Q: What does r2SCAN+rVV10 give for wurtzite-type Al0.75Sc0.25N doped with magnesium on 4.17% of the cation sites and oxygen on 4.17% of the anion sites (stress-free, one quasi-random Al34Sc12Mg2N46O2 cell)?
A: The effective coordination number of N is 3.8, the mean bond length of N is 1.931 Å, the effective coordination number of O is 3.7 and the mean bond length of O is 1.959 Å.

Q: What does ωB97M-V/SMD//B3LYP-D4 give for the breaking of the Si-O bond in a cluster model of SiO2, Si(OSiH3)(OH)2-OSiH3, on reaction with F⁻ in the aqueous phase (3 further explicit waters, etchant at 1 mol/L, associative path) (remark: this method missed its lab check)?
A: The Gibbs energy of the reactant complex relative to the separated reactants (25 °C) is 19.5 kJ/mol, the Gibbs energy of the first transition state relative to the separated reactants (Si-F forms, 25 °C) is 34.0 kJ/mol, the Gibbs energy of the intermediate relative to the separated reactants (adduct, 25 °C) is 26.6 kJ/mol, the Gibbs energy of the second transition state relative to the separated reactants (Si-O breaks, 25 °C) is 66.3 kJ/mol and the Gibbs energy of the product complex relative to the separated reactants (25 °C) is 35.8 kJ/mol.

Q: What does r2SCAN+rVV10 give for an undercoordinated C atom with three Si neighbours near the interface of 4H-SiC/SiO2 on the polar faces of the 4H-SiC (0.8 Å into the 4H-SiC from interface 2, the C face, (000-1), of 4H-SiC against SiO2, total charge 0, reaction: C• + H2O → C-OH + H) (remark: one path at one site in one model; not checked against measurements)?
A: The energy of the initial state relative to the neutral dangling bond alone and H2O in the gas is 0.07 eV, the energy of the transition state relative to the neutral dangling bond alone and H2O in the gas is 2.39 eV and the energy of the final state relative to the neutral dangling bond alone and H2O in the gas is 1.69 eV.

Task: estimate the PW6B95-D3(BJ)//ωB97X-D3(BJ) result for the product complex for CH3CH2SH + Si(OCH3)(OSiH3)3 → Si(OH)(OSiH3)3 + CH3CH2SCH3 in the gas phase (singlet; second reactant: a molecular model of a methoxy group; surface modeled: silica) (remark: not checked against measurements).
Answer: enthalpy at 298 K relative to the separated reactants -78.0 kJ/mol

Task: estimate the rev-vdW-DF2 result for the reaction Si(CH3)3(N(C(CH3)(NCH3))(CH3))* → Si(CH3)2(N(C(CH3)(NCH3))(CH3))* + CH3* on Ir(111) (remark: not checked against measurements).
Answer: reaction energy (each species adsorbed separately) -1.11 eV

Q: What does PBE0-D3(BJ)//ωB97X-D3(BJ) give for gaseous HfClBr3 (name: tribromochlorohafnium) (remark: not checked against measurements)?
A: The vertical ionization energy is 10.50 eV, the adiabatic ionization energy is 10.34 eV, the vertical electron affinity is 0.81 eV, the adiabatic electron affinity is 1.25 eV and the anion vertical detachment energy is 2.22 eV.

Q: What does r2SCAN give for a Si_3≡Si• centre near the interface of SiO2 on Si0.75Ge0.25(001) strained to Si (0.8 Å into the Si0.75Ge0.25 from interface 2, total charge 0, reaction: Si-F + H2O → Si-OH + HF) (remark: one path at one site in one model; may include a change elsewhere in the stack; not checked against measurements)?
A: The energy of the initial state relative to the neutral passivated site alone and H2O in the gas is 0.43 eV, the energy of the transition state relative to the neutral passivated site alone and H2O in the gas is 1.13 eV and the energy of the final state relative to the neutral passivated site alone and H2O in the gas is 0.75 eV.

Q: What does LC-ωPBE-D3(BJ)/SMD//B3LYP-D4 give for the aqueous cleavage of the Ti-N bond of Ti(OH)3-NHTi(OH)3 (a cluster model of the oxidised surface of a nitride of Ti) by oxalic acid (3 further explicit waters, etchant at 1 mol/L, a path on which the metal first binds the new group) (remark: this method missed its lab check; includes the metal's uptake of water; the metal may hold too few waters; forms with a further bridge, which can be much lower, were left out)?
A: The Gibbs energy of the reactant complex relative to the separated reactants (25 °C) is 0.1 kJ/mol, the Gibbs energy of the first transition state relative to the separated reactants (Ti-O forms and H transfer, 25 °C) is 4.2 kJ/mol, the Gibbs energy of the first intermediate relative to the separated reactants (with the bond whole and a new group other than water on the metal, 25 °C) is -25.8 kJ/mol, the Gibbs energy of the second transition state relative to the separated reactants (Ti-O forms, 25 °C) is -9.8 kJ/mol, the Gibbs energy of the second intermediate relative to the separated reactants (with the bond whole and a new group other than water on the metal, 25 °C) is -84.3 kJ/mol and the Gibbs energy of the product complex relative to the separated reactants (25 °C) is -126.0 kJ/mol.

Q: What does HSE06 give for polar orthorhombic (Pca21) Hf0.5Zr0.5O2 with Ga on 12.5% of the cation sites and compensating vacancies on 3.12% of the O sites (stress-free, one quasi-random Hf14Zr14Ga4O62 cell, single domain, axis 1 the long one and 3 along the polarization as counted from fluorite) (remark: not checked against measurements; the polar phase is strongly distorted)?
A: The piezoelectric constant e33 is -1.33 C/m², the piezoelectric constant e31 is -1.70 C/m², the piezoelectric constant e32 is -1.52 C/m², the piezoelectric constant e15 is -0.18 C/m² and the piezoelectric constant e24 is 0.47 C/m².

Q: What does LDA give for rutile-type TiO2 with 2 substitutional Ga on the Ti sublattice and 2 interstitial Li per 8-formula-unit cell (lowest arrangement found, stress-free, space group C2, the ideal rutile cell's axes a ≤ b, single domain at 0 K and fixed strain) (remark: the same calculation in r2SCAN+rVV10 missed its lab check; functionals give different forms of the rutile cell; undoped rutile TiO2 comes out much too soft)?
A: The mean static permittivity is 49.0, the static permittivity along a is 38.8, the static permittivity along b is 40.1 and the static permittivity along c is 68.3.

Task: estimate the PBE0-D3(BJ)//ωB97X-D3(BJ) result for gaseous Ti(OtBu)2⁻ (doublet, anion of: bis(tert-butoxo)titanium).
Answer: electronic energy of the quartet relative to the doublet 0.38 eV

Q: What does ωB97M-V/SMD//B3LYP-D4 with no outer waters give for the aqueous conversion of [Cu(OH)(H2O)5]⁺ (octahedral, doublet) to [Cu(OH)(H2O)4]⁺ (square pyramidal, doublet) (balanced by liquid water) (remark: not checked against measurements)?
A: The standard Gibbs energy change at 25 °C is 1.3 kJ/mol.

Task: estimate the LAK ΔSCF on r2SCAN geometries result for an O atom (neighbours Ga at 1.94 Å (which has 3 O), Zn at 1.95 Å (4 O), In at 2.04 Å (5 O); 2.61 Å from the defect) at an O vacancy holding one H (charge -1; as H on metal; the missing O was bonded to 2 Ga and 1 Zn; nearest metals Ga at 1.4 Å, Ga at 1.4 Å, Zn at 1.9 Å, Ga at 3.8 Å and In at 3.8 Å) in amorphous InGaZnO4 with a low mass density of 5.24 g cm⁻³ (remark: not checked against measurements; a learned potential made the glass; metals trap two of the electrons, and in HSE06 such forms are almost never as stable as charge +1; without the cell's charged background, about 0.2 eV higher per unit of positive charge).
Answer: core-level O 1s binding-energy shift (relative to its element's mean in the defect-free film) -0.48 eV

Q: What does a collision-limit estimate on PBE0-D3(BJ) give for the gas-phase reaction Hf(NMe2)3(SH) → Hf(NMe2)3 + SH (remark: not checked against measurements)?
A: The log10 of an upper bound on the high-pressure rate constant in s⁻¹ (200 °C) is -28.5, the log10 of an upper bound on the high-pressure rate constant in s⁻¹ (300 °C) is -20.5 and the log10 of an upper bound on the high-pressure rate constant in s⁻¹ (400 °C) is -14.8.

Q: What does ωB97M-V//r2SCAN+rVV10 give for the reaction In* + F* + C2H6(g) → In(C2H5)* + HF(g) at a top In atom (originally bonded to 6 F) on (01-12) facet of InF3 (1.17 nm² cell) (remark: not checked against measurements; a state may be metastable)?
A: The reaction energy of the ligand's uptake is 1.49 eV.

Q: What does PBE0-D3(BJ)//ωB97X-D3(BJ) give for the gas-phase ligand exchange IrCp(CO)2 + AlCl3 → IrCl(CO)2 + AlCpCl2 (remark: not checked against measurements)?
A: The reaction enthalpy at 298 K is 141.5 kJ/mol.

Q: What does r2SCAN-D4//ωB97X-D3(BJ) give for the product complex of the gas-phase ligand exchange Al(N(CH3)2)3 + AlH3 → AlH(N(CH3)2)2 + AlH2(N(CH3)2) (singlet) (remark: not checked against measurements)?
A: The enthalpy at 298 K relative to the separated reactants is -250.8 kJ/mol.

Task: estimate the r2SCAN ΔSCF on r2SCAN+rVV10 geometries result for a surface N atom (bonded to 3 Al, and to C of the adsorbate; 0.2 Å above the adsorbate-free surface's top heavy atom) beside intact adsorbed acetylacetone (enol) on clean (10-10) surface of AlN (coverage 1.08 per nm²) (remark: its lab check passed, but had no case like this; at best metastable, as a reacted form is lower).
Answer: core-level N 1s binding energy (from the vacuum level of the adsorbate-free surface, calibrated to one measured line) 402.58 eV, core-level N 1s binding-energy shift (relative to the substrate's own line) 1.48 eV, initial-state part of the N 1s shift (relative to the substrate's own line) 1.13 eV and final-state (screening) part of the N 1s shift (relative to the substrate's own line) 0.35 eV

Q: What does r2SCAN give for interstitial Al in Si2ON2 (Cmc21) (remark: the guest may have taken a host atom's site)?
A: The distance from the Al atom to its nearest neighbour, O (charge 0) is 1.72 Å and the distance from the Al atom to its nearest neighbour, O (charge -1) is 1.73 Å.

Q: What does LAK give for Y2Pd2In intermetallic (No. 127) (r2SCAN structure)?
A: The product ρλ of resistivity and mean free path (constant mean free path, along a) is 25.4 ×10⁻¹⁶ Ω m², the product ρλ of resistivity and mean free path (constant mean free path, along c) is 15.7 ×10⁻¹⁶ Ω m² and the product ρλ of resistivity and mean free path (constant mean free path, from the conductivity's mean over directions) is 21.1 ×10⁻¹⁶ Ω m².

Task: estimate the r2SCAN+rVV10 on rescaled r2SCAN geometries result for interstitial O in Al (Fm-3m) (most stable site, O next to 4 Al, O taken from O2 gas) (remark: the same calculation in r2SCAN missed its lab check on heats of solution).
Answer: solution energy (without zero-point energy) -3.64 eV and solution energy (with zero-point energy from r2SCAN) -3.61 eV

Q: What does transition-state theory on r2SCAN+rVV10 give for the reaction OH* + PhPO3H2 → C6H6O3P* + H2O (with further changes of bonds; PhPO3H2 = phenylphosphonic acid) on amorphous HfO2 surface with an OH density of 6.7 nm⁻² (1.19 nm² cell, gas at 10 Pa) (remark: this method missed its lab check on sticking probabilities; one patch of a glass that a learned potential made; with estimated vibrations)?
A: The Arrhenius activation energy of the reaction from the adsorbed state (250 °C) is 0.12 eV, the log10 of the prefactor of the reaction from the adsorbed state in s⁻¹ (250 °C) is 12.4, the log10 of the rate constant of the reaction from the adsorbed state in s⁻¹ (250 °C) is 11.2 and the log10 of the reaction probability per collision (250 °C) is 0.0.

Q: What does PBEsol on rescaled r2SCAN geometries give for Cl at an interstitial site in trinickel aluminide (No. 221) (under 1 bar each of HCl and H2, if no compound forms) (remark: not checked against measurements; run without spin, though r2SCAN would give the crystal moments; the small cell strains the interstitial, raising its energy)?
A: The log10 of the solubility in Cl atoms per host atom (100 °C) is -66.0, the log10 of the solubility in Cl atoms per host atom (400 °C) is -38.8 and the log10 of the solubility in Cl atoms per host atom (800 °C) is -26.1.

Q: What does r2SCAN-D4//ωB97X-D3(BJ) give for the gas-phase dissociation Hf(tBu)(OMe)3 → Hf(tBu)(OMe)2 + OCH3 (remark: not checked against measurements)?
A: The bond dissociation energy at 0 K is 5.11 eV.

Q: What does binary-encounter-Bethe (BEB) theory on Hartree-Fock orbitals with an ωB97M-V threshold give for gaseous MoCl6 (name: molybdenum hexachloride) (remark: not checked against measurements; Hartree-Fock's electronic state may differ from DFT's)?
A: The total electron-impact ionization cross section at 100 eV is 21.0 Å², the total electron-impact ionization cross section at 200 eV is 16.5 Å², the total electron-impact ionization cross section at 500 eV is 9.57 Å² and the total electron-impact ionization cross section at 1000 eV is 5.77 Å².

Task: estimate the rev-vdW-DF2 result for NbI4 (Cmc21).
Answer: volume 36.3 Å³ per atom

Task: estimate the scalar-relativistic CCSD(T) result for a pair of neutral Ge and Sb atoms in vacuum (lowest electronic state found, head-on collision, by centre-of-mass energy) (remark: not checked against measurements).
Answer: distance of closest approach (at 1 eV) 1.878 Å, distance of closest approach (at 3 eV) 1.794 Å, distance of closest approach (at 10 eV) 1.622 Å, distance of closest approach (at 30 eV) 1.398 Å, distance of closest approach (at 100 eV) 1.126 Å and distance of closest approach (at 300 eV) 0.896 Å

Task: estimate the r2SCAN result for an O atom (neighbours Ga at 1.87 Å (which has 5 O), Zn at 1.87 Å (4 O), Ga at 1.88 Å (3 O); 3.17 Å from the defect) at an O vacancy (charge +1; the missing O was bonded to 3 Ga; nearest metals Ga at 2.0 Å, Ga at 2.4 Å, Ga at 2.5 Å, Ga at 3.1 Å and Zn at 3.5 Å) in amorphous GaZnO_x (Ga/Zn = 5/1) (remark: not checked against measurements; a learned potential made the glass; this form is never the stable one in HSE06).
Answer: isotropic ¹⁷O hyperfine coupling -63.6 MHz, principal ¹⁷O hyperfine value (smallest in size) -49.5 MHz, principal ¹⁷O hyperfine value (middle in size) -50.0 MHz and principal ¹⁷O hyperfine value (largest in size) -91.2 MHz

Task: estimate the r2SCAN+rVV10 result for the reaction MoCp2H2 → MoH(C5H5)2* + H* (MoCp2H2 = bis(cyclopentadienyl)dihydridomolybdenum) at a full inhibitor layer of acetylacetone (enol) (bound by Hacac → C5H7O2* + ½ H2; 2.7 per nm²), less one molecule per cell, on W (110), bare (1.48 nm² cell) (remark: not checked against measurements).
Answer: reaction energy (from the separated reactants to the adsorbed products) -2.95 eV

Q: What does B2GP-PLYP-D3(BJ)//ωB97X-D3(BJ) give for the gas-phase dissociation TaI → Ta + I (remark: not checked against measurements; includes a large, rough spin-orbit shift; a ground state's spin is unsure; an atom's spin-orbit lowering may be too small)?
A: The bond dissociation energy at 0 K is 2.49 eV.

Q: What does r2SCAN give for V,N-codoped monoclinic HfO2 (P21/c) with V on 6.25% of cation sites and N on 3.12% of anion sites (stress-free, one quasi-random Hf30V2O62N2 cell) (remark: not checked against measurements)?
A: The shortest edge of the pseudocubic cell is 5.112 Å, the middle edge of the pseudocubic cell is 5.152 Å and the longest edge of the pseudocubic cell is 5.296 Å.

Task: estimate the r2SCAN result for an O atom (bonded to 2 In and 2 Ga; 2.84 Å from the defect) at interstitial H (charge +1; as a hydroxyl; nearest metals Ga at 2.3 Å, Ga at 2.4 Å, Ga at 2.5 Å, In at 3.1 Å and In at 3.2 Å) in amorphous InGaO_x (In/Ga = 1/5) (remark: not checked against measurements; a learned potential made the glass; without the cell's charged background, about 0.2 eV higher per unit of positive charge; with the core hole its sign may differ).
Answer: initial-state O 1s binding-energy shift (relative to its element's mean in the defect-free film) -0.01 eV and initial-state O 1s binding-energy shift (relative to the same atom without the defect) 0.15 eV